At the DFT (LDA) level, a parallel bilayer of CdCl2 on HfSe2 in AbC BcA stacking (sites lettered from the bottom, anions in capitals, strained to a common lattice) (remark: not checked against measurements) shows a valence-band maximum (VBM) vs. vacuum above the slab of -5.596 eV and a conduction band edge with respect to the vacuum level above the slab of -5.224 eV.

At the r2SCAN+rVV10 level, a surface N atom (bonded to 4 Si; 1.9 Å below the adsorbate-free surface's top heavy atom) beside intact adsorbed aniline on β-Si₃N₄ (101̄0) surface without adsorbates (adsorbed at a surface density of 0.76 × 10¹⁴ per cm²) (remark: at best metastable, as a reacted form is lower; a bond of the surface opens) shows a shortest N–Si bond length of 1.85 Å and a longest N–Si bond of 2.06 Å.

According to r2SCAN+rVV10, the etch step (*Ge)Ge(OH)3 + H2O(g) → *GeH + Ge(OH)4(g) (H2O breaking the last Ge-Ge back bond; once the site has reacted with 2 H2O) on Ge(111), with one H on each top Ge atom (1.25 nm² cell) has a Ge-O distance at the transition state (a bond that the reaction forms) of 1.95 Å, a Ge-H distance at the transition state (a bond that the reaction forms) of 2.91 Å, a scissile O–H bond length in the transition structure of 1.00 Å and a scissile Ge–Ge bond length in the transition-state geometry of 3.22 Å.

At the DFT (r2SCAN) level, an Co atom dissolved interstitially in amorphous AlN (0 charge state, average over supercells) (remark: not checked against measurements; a learned potential made the glass; a lower path may be missing) shows a barrier to diffuse 10 Å from its lowest-energy site of 2.63 eV.

At the r2SCAN + transition-state theory with a kT/h prefactor level, an O vacancy near the interface of SiO₂ on the polar faces of 4H-SiC (5.6 Å into the amorphous SiO2 from interface 2, the C face, (000-1), of 4H-SiC against SiO2, total charge 0, reaction: Si-Si + H2 → Si-H + H-Si) (remark: one path at one site in one model; not checked against measurements) shows a log₁₀ of the forward reaction rate (s⁻¹) including zero-point energy at 125 °C of -18.9, a log₁₀ of the forward reaction rate (s⁻¹) including zero-point energy at 400 °C of -5.6, a base-10 logarithm of the reverse rate constant (s⁻¹) including zero-point energy at 125 °C of -22.4 and a base-10 logarithm of the reverse rate constant (s⁻¹) including zero-point energy at 400 °C of -7.7.

At the HSE06//r2SCAN+rVV10 level, initially bare α-quartz SiO2(0001), closed by siloxane bridges, after replacing 4.9 O per nm² by S (cell area 1.44 nm²) shows a vacuum potential energy step change from the unmodified surface, relative to the deep-slab potential of -0.03 eV.

According to HSE06 on r2SCAN geometries, C substituting for Si at the C-core 90° basal Shockley partial dislocation in SiC (P6₃mc) (4H polytype, Burgers vector 1/3⟨1-100⟩, line along ⟨11-20⟩, glide plane (0001), core structure: glide set, with the double-period reconstruction, one defect per 12.3 Å of line) (remark: the same calculation in r2SCAN missed its lab check in Si) has a defect–dislocation binding energy for q = 0, positive for attraction of 1.03 eV.

At the PBEsol ΔSCF on r2SCAN geometries level, a complex of a substitutional Au impurity and a Li interstitial in Si (charge -2, atom: Si with 3 Si at 2.33 to 2.36 Å, 1 Au at 2.40 Å and 1 Li at 2.69 Å, 2.4 Å from the defect) (remark: such values missed their lab check; one k-point can split like atoms by about 0.3 eV; the frozen core may make Si's shifts 10 to 20% too large) shows a Si 2p core-level shift relative to the perfect crystal of -1.01 eV.

According to r2SCAN+rVV10 with HSE06 band edges, Nb replacing Zn in ZnMgSe₂ (P4̄m2) (atomically ordered alloy, growth limit most favourable to defect formation, niobium and zinc chemical potentials of -0.41 and -0.16 eV, respectively, measured from the elements) (remark: not checked against measurements) has a defect formation energy of the +2 charge state for E_F at the valence band edge of -0.53 eV, a defect formation energy of the +1 charge state for E_F at the valence band edge of 0.28 eV, a defect formation energy of the 0 charge state for E_F at the valence band edge of 2.75 eV, a defect formation energy of the -1 charge state for E_F at the valence band edge of 5.95 eV and a formation energy with the Fermi level at midgap of 1.75 eV.

According to rev-vdW-DF2, an ordered monolayer of the carboxylic acid C19H38O2 (R-COOH → RCOO* + H*, R = octadecyl, H* on a surface anion) on clean α-Al₂O₃(11̄02) surface (surface density 2.74 molecules per nm², 2 in each cell) (remark: this kind of calculation missed its lab check) has a SAM thickness (uncoated surface's top atom to molecules' top atom, H atoms excluded) of 13.3 Å.

According to harmonic transition-state theory on rev-vdW-DF2, the loss of one H atom from adsorbed MoHF₅ to the Mo(110) surface, leaving MoF₅* and H* (remark: this method missed its lab check on barriers; the saddle is mainly another motion than the bond's breaking) has a log10 of the reverse rate coefficient in s⁻¹ per surface site at 300 °C, for unit coverages of the reacting species of 0.6.

According to DD-PBE0 on HSE06 geometries, Fe on Ga's site next to interstitial N in wurtzite GaN (P63mc) (charge +2, spin 2, about C1 symmetry, nucleus: Ga with 4 N at 1.94 to 1.97 Å, 3.26 Å from the atom with the most spin) (remark: may be spin-contaminated; the isotropic part lacks core polarization) has an isotropic hf interaction constant a of ⁶⁹Ga of 7.13 MHz and a dipolar hyperfine coupling T(⁶⁹Ga) (A∥ = A_iso + 2T) of 1.52 MHz.

At the ωB97X-D3(BJ) level, the gas-phase protolysis MoH2Cl3 + H2 → MoH3Cl2 + HCl shows a newly formed Mo–H bond distance in product 1 of 1.65 Å, a Mayer bond order between the newly bonded Mo and H atoms in the first product of 0.95, a Hirshfeld stockholder charge on the first product's molybdenum atom of 0.53 e, a d(H–Cl) of the new bond in the second product of 1.28 Å and a H–Cl Mayer bond order in the second product (new bond) of 0.99.

According to harmonic transition-state theory on RPBE//rev-vdW-DF2, the reaction AlH2* + CuCl* → AlH2Cl* + Cu* on Al/Cu-terminated θ-CuAl2(101) has a log10 of the forward reaction rate per site in s⁻¹ at unit coverages and 200 °C of 9.2, a log10 of the forward reaction rate per site in s⁻¹ at unit coverages and 300 °C of 9.8, a log10 of the forward reaction rate per site in s⁻¹ at unit coverages and 400 °C of 10.2 and a log10 of the reverse rate coefficient in s⁻¹ per surface site at 300 °C, for unit coverages of the reacting species of 7.1.

According to ωB97M-V/C-PCM//B3LYP-D4, Ge–Se bond cleavage in GeH₂(OH)-SeGeH₃ (a cluster model of GeSe) by H₃PO₄ in aqueous solution (microsolvated by 3 additional H2O, c(etchant) = 1 mol/L, direct path without an adduct) (remark: this method missed its lab check) has a Gibbs free energy of the reactant complex relative to the separated reactants at 25 °C of 19.8 kJ mol⁻¹ and a relative Gibbs energy of the post-reaction complex (25 °C, separated reactants as zero) of 42.2 kJ mol⁻¹.

According to HSE06 on r2SCAN geometries, an O atom (neighbours In at 2.22 Å (which has 6 O), In at 2.22 Å (5 O), In at 2.25 Å (6 O), In at 2.29 Å (5 O); 2.43 Å from the defect) at an O vacancy (charge +2; the missing O was bonded to 3 In; nearest metals In at 2.3 Å, In at 2.4 Å, In at 2.4 Å, In at 3.2 Å and In at 3.5 Å) in amorphous In-Zn oxide (In:Zn = 5:1) (remark: such values missed their lab check; a learned potential made the glass) has a C_Q(¹⁷O) of -2.78 MHz and an EFG asymmetry parameter η of 0.65.